First-principles data

Compound & System & Theory & Remark & A_iso(⁶⁹Ga) [MHz] & Dipolar hyperfine coupling T(⁶⁹Ga) (A∥ = A_iso + 2T) [MHz] \\
\hline
hexagonal gallium mononitride & Li substitutional on Ga next to a P substitutional on N (LiGa–PN), charge -1, spin 1/2, about C3v symmetry, nucleus: Ga with 4 N at 1.89 to 1.97 Å, 3.62 Å from the atom with the most spin, mean of 6 alike & PBEsol on HSE06 geometries & the isotropic part lacks core polarization & -14.6 & 0.33 \\